Calculated properties

transition-state theory on rev-vdW-DF2//r²SCAN+rVV10 run on clean Cu(111), reaction Hf(NMe2)4 → Hf(NMe2)3* + NMe2* (Hf(NMe2)4 = tetrakis(dimethylamido)hafnium) at a full inhibitor layer of pyridine (bound by pyridine → C5H4N* + ½ H2; 4.7 per nm²), less one molecule per cell,, surface cell area 1.48 nm², p = 10 Pa (remark: not checked against measurements; from a constrained structure, not a true saddle; the inhibitors move aside, over an unknown barrier; with estimated vibrations) finished: log10 of the rate constant of the reaction from the adsorbed state in s⁻¹ (250 °C) = -18.4
transition-state theory on HSE06-D3(BJ)//r²SCAN+rVV10 run on amorphous SiO2 with 4.1×10¹⁴ OH/cm², reaction Ru(dmbd)(CO)3 → Ru(dmbd)(CO)2* + CO (Ru(dmbd)(CO)3 = tricarbonyl(2,3-dimethylbutadiene)ruthenium) at a full inhibitor layer of butylphosphonic acid (bound by BuPO3H2 + OH* → PC4H10O3* + H2O; 3.4 per nm²), surface cell area 1.45 nm², p = 10 Pa (remark: not checked against measurements; from a constrained structure, not a true saddle; one patch of a glass that a learned potential made; the slab has a lower form; with estimated vibrations) finished: log10 of the rate constant of the reaction from the adsorbed state in s⁻¹ (250 °C) = -39.9
transition-state theory on rev-vdW-DF2//r²SCAN+rVV10 run on a-Si2N2O with mixed termination (1.7 NH2 + 3.4 OH + 3.4 NH per nm²), reaction N-H* + Si2H6 → N-SiH2(SiH3)* + H2, surface cell area 1.18 nm², p = 10 Pa (remark: this method missed its lab check on sticking probabilities; its edge-sharing tetrahedra may be unusually reactive; one patch of a glass that a learned potential made; the slab has a lower form; with estimated vibrations) finished: log10 of the rate constant of the reaction from the adsorbed state in s⁻¹ (250 °C) = -2.6
transition-state theory on rev-vdW-DF2//r²SCAN+rVV10 run on amorphous HfO2 with 6.7×10¹⁴ OH/cm², reaction O-H* + Hf(NMe2)4 → O-Hf(NMe2)3* + HNMe2 (Hf(NMe2)4 = tetrakis(dimethylamido)hafnium) at a full inhibitor layer of hexanethiol (bound by HexSH + OH* → C6H13S* + H2O; 4.2 per nm²), less one molecule per cell,, surface cell area 1.19 nm², p = 10 Pa (remark: not checked against measurements; an unconfirmed saddle; one patch of a glass that a learned potential made; with estimated vibrations) finished: log10 of the rate constant of the reaction from the adsorbed state in s⁻¹ (250 °C) = -2.5
transition-state theory on ωB97M-V//r²SCAN+rVV10 run on amorphous Al2O3 with 7.2×10¹⁴ OH/cm², reaction Mo(cht)(CO)3 → Mo(cht)(CO)2* + CO (Mo(cht)(CO)3 = tricarbonyl(cycloheptatriene)molybdenum) at a full inhibitor layer of acetic acid (bound by AcOH + OH* → C2H3O2* + H2O; 5.4 per nm²), less one molecule per cell,, surface cell area 1.11 nm², p = 10 Pa (remark: not checked against measurements; a spectator ligand has slipped on or left its metal; one patch of a glass that a learned potential made; the reference layer relaxed to a lower form; the slab has a lower form; with estimated vibrations) finished: log10 of the rate constant of the reaction from the adsorbed state in s⁻¹ (250 °C) = -11.3
transition-state theory on rev-vdW-DF2//r²SCAN+rVV10 run on clean Ru(0001), reaction [C6H17N2Si]* + CoCp(CO)2 → [C6H17N2Si]Co(C5H5)(CO)* + CO (CoCp(CO)2 = dicarbonyl(cyclopentadienyl)cobalt) at a full inhibitor layer of bis(dimethylamino)dimethylsilane (bound by SiMe2(NMe2)2 → SiC6H17N2* + ½ H2; 1.9 per nm²), surface cell area 1.57 nm², p = 10 Pa (remark: not checked against measurements; its electronic state is in doubt; with estimated vibrations) finished: log10 of the rate constant of the reaction from the adsorbed state in s⁻¹ (250 °C) = -6.6
transition-state theory on optB88-vdW//r²SCAN+rVV10 run on hydroxylated m-ZrO2(-111) with 4.5 × 10¹⁴ bridging OH/cm², reaction MoOF4 → MoOF3* + F*, surface cell area 1.33 nm², p = 10 Pa (remark: r2SCAN+rVV10 missed its lab check on sticking probabilities; includes a rearrangement of the surface; with estimated vibrations) finished: log10 of the rate constant of the reaction from the adsorbed state in s⁻¹ (250 °C) = 1.1
transition-state theory on rev-vdW-DF2//r²SCAN+rVV10 run on NH2/NH-terminated amorphous Si3N4 (4.3 NH2/nm², 4.3 NH/nm²), reaction [C2H2N3]* + HfCl4 → Cl* + [C2H2N3]HfCl3 at a full inhibitor layer of 1,2,4-triazole (bound by triazole + NH2* → C2H2N3* + NH3; 3.4 per nm²), surface cell area 1.16 nm², p = 10 Pa (remark: not checked against measurements; its edge-sharing tetrahedra may be unusually reactive; one patch of a glass that a learned potential made; the slab has a lower form; with estimated vibrations) finished: log10 of the rate constant of the reaction from the adsorbed state in s⁻¹ (250 °C) = -8.3
transition-state theory on optB88-vdW//r²SCAN+rVV10 run on amorphous InGaZnO4 with 6.9×10¹⁴ OH/cm², reaction O-[C3H9Si]* + HfCl4 → O-HfCl3* + [C3H9Si]Cl at a full inhibitor layer of (dimethylamino)trimethylsilane (bound by SiMe3(NMe2) + H* → SiC3H9* + C2H7N; 3.4 per nm²), surface cell area 1.16 nm², p = 10 Pa (remark: not checked against measurements; one patch of a glass that a learned potential made; the slab has a lower form; with estimated vibrations) finished: log10 of the rate constant of the reaction from the adsorbed state in s⁻¹ (250 °C) = -8.0
transition-state theory on rev-vdW-DF2//r²SCAN+rVV10 run on O-terminated TiN(111) with 1 ML O on the sites of the next N layer and H on 1/3 of the O atoms, reaction O-[C5H13O2Si]* + Hf(NMe2)4 → O-Hf(NMe2)3* + [C5H13O2Si]NMe2 (Hf(NMe2)4 = tetrakis(dimethylamido)hafnium) at a full inhibitor layer of trimethoxy(propyl)silane (bound by Si(nPr)(OMe)3 + H* → SiC5H13O2* + CH4O; 1.8 per nm²), surface cell area 1.62 nm², p = 10 Pa (remark: not checked against measurements; from a constrained structure, not a true saddle; other bonds change too; with estimated vibrations) finished: log10 of the rate constant of the reaction from the adsorbed state in s⁻¹ (250 °C) = -34.5
transition-state theory on optB88-vdW//r²SCAN+rVV10 run on clean Mo(110), reaction Mo(NtBu)2(NMe2)2 → Mo(NtBu)(NMe2)2* + NtBu* (Mo(NtBu)2(NMe2)2 = bis(tert-butylimido)bis(dimethylamido)molybdenum) at a full inhibitor layer of aniline (bound by aniline → C6H6N* + ½ H2; 2.6 per nm²), less one molecule per cell,, surface cell area 1.54 nm², p = 10 Pa (remark: not checked against measurements; with estimated vibrations) finished: log10 of the rate constant of the reaction from the adsorbed state in s⁻¹ (250 °C) = -7.0
transition-state theory on optB88-vdW//r²SCAN+rVV10 run on clean W(110), reaction HfCl4 → HfCl3* + Cl* at a full inhibitor layer of benzaldehyde (bound by benzaldehyde → C7H5O* + ½ H2; 2.0 per nm²), surface cell area 1.48 nm², p = 10 Pa (remark: not checked against measurements; from a constrained structure, not a true saddle; the inhibitors move aside, over an unknown barrier; with estimated vibrations) finished: log10 of the rate constant of the reaction from the adsorbed state in s⁻¹ (250 °C) = 12.3
transition-state theory on rev-vdW-DF2//r²SCAN+rVV10 run on clean Co(0001), reaction CoCp2 → Co(C5H5)* + C5H5* (CoCp2 = bis(cyclopentadienyl)cobalt) at a full inhibitor layer of bis(dimethylamino)dimethylsilane (bound by SiMe2(NMe2)2 → SiC6H17N2* + ½ H2; 0.7 per nm²), surface cell area 1.47 nm², p = 10 Pa (remark: not checked against measurements; from a constrained structure, not a true saddle; the inhibitors move aside, over an unknown barrier; with estimated vibrations) finished: log10 of the rate constant of the reaction from the adsorbed state in s⁻¹ (250 °C) = 0.2
transition-state theory on HSE06-D3(BJ)//r²SCAN+rVV10 run on amorphous TiO2 with 4.1×10¹⁴ OH/cm², reaction Ru(EtCp)2 → Ru(EtCp)* + EtCp* (Ru(EtCp)2 = bis(ethylcyclopentadienyl)ruthenium), surface cell area 1.46 nm², p = 10 Pa (remark: r2SCAN+rVV10 missed its lab check on sticking probabilities; a higher saddle may lie on the way; one patch of a glass that a learned potential made; the saddle covers only part of the step; the saddle may be that of another motion; with estimated vibrations) finished: log10 of the rate constant of the reaction from the adsorbed state in s⁻¹ (250 °C) = -20.6
transition-state theory on optB88-vdW//r²SCAN+rVV10 run on OH-terminated disordered RuO2 layer on Ru(0001) at 3.8 OH/nm², modelling native ruthenium oxide, reaction O-H* + Hf(NMe2)4 → O-Hf(NMe2)3* + HNMe2 (Hf(NMe2)4 = tetrakis(dimethylamido)hafnium) at a full inhibitor layer of aniline (bound by aniline + OH* → C6H6N* + H2O; 3.8 per nm²), less one molecule per cell,, surface cell area 1.57 nm², p = 10 Pa (remark: not checked against measurements; from a constrained structure, not a true saddle; its electronic state is in doubt; one patch of a glass that a learned potential made; the top may be a constrained point on the way into the layer; with estimated vibrations) finished: log10 of the rate constant of the reaction from the adsorbed state in s⁻¹ (250 °C) = 3.7
transition-state theory on optB88-vdW//r²SCAN+rVV10 run on clean NiAl(110), reaction aniline → C6H6N* + H* (by C-H scission), surface cell area 0.92 nm², p = 10 Pa (remark: r2SCAN+rVV10 missed its lab check on sticking probabilities; with estimated vibrations) finished: log10 of the rate constant of the reaction from the adsorbed state in s⁻¹ (250 °C) = 0.9